Simulation summary

1. Ca₃AlBi₃ (Cmce, no. 64): r²SCAN+rVV10 volume 31.8 Å³/atom
2. ScZr₄Se₈ (R3̄m, no. 166): r²SCAN interband ε2 (3 eV) 4.0, interband ε2 (5 eV) 9.8
3. Ba₂Nd₂Fe₄O₁₁ (Cmmm, no. 65): r²SCAN+U mean electron effective mass 2.10 m_e
4. Rb₂Cd₂Se₂S (C2/m, no. 12): r²SCAN+rVV10 distance to the next valence band 0.16 eV
5. PdNF (P1̄, no. 2): r²SCAN+rVV10 field gradient Vzz (N) -4.58 ×10²¹ V/m², field gradient's asymmetry (N) 0.03, quadrupole coupling size (N) 2.26 MHz, highest NQR line (N) 1.71 MHz, field gradient Vzz (F) 12.1 ×10²¹ V/m², field gradient's asymmetry (F) 0.59
6. K2PbTe3O12 (R-3m): r²SCAN mean Bader charge (K) 0.92 e, mean Bader charge (Pb) 2.24 e, mean Bader charge (Te) 3.51 e, mean Bader charge (O) -1.22 e
7. LaSeS (P2₁/c, no. 14): r²SCAN hole mass (along c) 0.11 m_e, hole mass (along b) 0.23 m_e, hole mass (along a) 14 m_e
8. Bi₂Se₃ (bismuth triselenide) (C2/m, no. 12): HSE calculated band gap 1.36 eV; vs lab value: Bi2Se3 (tetradymite type, R-3m): band gap 0.28 eV
9. Sn₃Te₂I₂ (C2/m, no. 12): r²SCAN+rVV10 volume 36.6 Å³/atom
10. Sr₂CuAu₃Al₄ (P4̄m2, no. 115): r²SCAN volume 20.8 Å³/atom
11. Cd₃Al₂Si₃O₁₂ garnet: r²SCAN shear modulus 92.7 GPa, Young's modulus 238 GPa, Poisson ratio 0.28, density 5.36 g/cm³, hydrostatic bulk modulus 181 GPa, universal anisotropy index 0.02
12. PaC2 (I4/mmm): r²SCAN calculated band gap 0.00 eV
13. CsBiHgTe3 (Cmcm): r²SCAN+rVV10 hole mass (along a) 0.34 m_e, hole mass (along b) 0.91 m_e, hole mass (along c) 1.2 m_e
14. NaIn2MoF8 (C2/m): r²SCAN+U mean electron effective mass 1.00 m_e
15. Y₄IrSe₂S (Imma, no. 74): r²SCAN reflectance (450 nm) 35 %, reflectance (550 nm) 27 %, reflectance (633 nm) 19 %, reflectance (650 nm) 17 %
16. SrCu4S3 (Cmcm): r²SCAN shifted to the HSE06 gap calculated onset above band gap 0.49 eV, onset of direct absorption at 10 per μm 2.69 eV, direct absorption at 589 nm 6.5 per μm, efficiency of an ideal solar cell 0.5 μm thick by direct absorption 18.8 %
17. Na₃Ag₃NiF₈ (R3̄m, no. 166): r²SCAN+U effective density of valence states at 300 K 6.8e+20 per cm³, distance to the next valence band of its spin 0.00 eV, distance to the valence top of the other spin 0.03 eV
18. Mg4Ag5 (P63/mcm): r²SCAN states at the Fermi level 0.27 per eV per atom
19. CsAgSnF₆ (P312, no. 149): r²SCAN r2SCAN gap without the coupling 3.16 eV
20. CrCoRh₂ (I4/mmm, no. 139): r²SCAN permittivity at 633 nm (ε1) -13, permittivity at 633 nm (ε2) 32
21. BaPbBr₄ (P4/mmm, no. 123): r²SCAN+SOC valence spin splitting 0.00 meV, valence spin splitting coefficient α 0.00 eV Å, conduction spin splitting 0.00 meV, conduction spin splitting coefficient α 0.00 eV Å
22. Co3GaGe2 (P6/mmm): r²SCAN plasma frequency 3.19 eV, rms Fermi velocity 3.96 ×10⁵ m/s, resistivity times mean free path 21.3 ×10⁻¹⁶ Ω m², lowest plasma frequency 2.10 eV, highest plasma frequency 4.66 eV, resistivity times mean free path along best axis 11.0 ×10⁻¹⁶ Ω m²
23. La₂Co₂GaC (Immm, no. 71): r²SCAN (remark: metallic, and in good metals electrons carry most of the heat) bulk over shear modulus 2.94, longitudinal sound speed 4.31 km/s, transverse sound speed 2.08 km/s, mean sound speed 2.34 km/s, Debye temperature 262 K, minimum lattice thermal conductivity 0.66 W/(m K)
24. NdBr₃ (neodymium(III) bromide) (Cmcm, no. 63): r²SCAN+rVV10 shifted to the HSE06 gap refractive index at 589 nm (along a) 2.18, refractive index at 589 nm (along b) 2.07, refractive index at 589 nm (along c) 2.14
25. C₃₂H₃₀O₈S₂ (P1̄, no. 2): r²SCAN+rVV10 shifted to the HSE06 gap refractive index at long wavelengths 2.00, electronic permittivity 3.98, refractive index at 589 nm 1.98, birefringence at long wavelengths 0.645, birefringence at 589 nm 1.024, onset of direct absorption at 1 per μm 1.16 eV
26. RbAuI₂Br (C2/m, no. 12): r²SCAN+rVV10 shifted to the HSE06 gap refractive index at 589 nm (along b) 1.17, refractive index at 589 nm (along c) 1.15, refractive index at 589 nm (perpendicular to the bc plane) 2.35
27. RhPdP (P4/nmm, no. 129): r²SCAN interband ε2 (3 eV) 14, interband ε2 (5 eV) 8.0
28. Rb₂RuTe₃O₁₂ (R3̄m, no. 166): r²SCAN mean electron effective mass 4.90 m_e
29. Sc₄CS (C2/m, no. 12): r²SCAN states at the Fermi level 0.59 per eV per atom
30. Sr₂Cu₃As₄ (P4̄m2, no. 115): r²SCAN mean interband ε2 from 800 to 2500 nm 10
31. Sn(SeO₃)₂ (tin(IV) selenite) (R3, no. 146): r²SCAN+rVV10 electron mass (in the ab plane) 1.5 m_e, electron mass (along c) 1.3 m_e
32. Cu₂FeGa (P4/mmm, no. 123): r²SCAN log moment slope with log volume 1.13, hydrostatic bulk modulus 144 GPa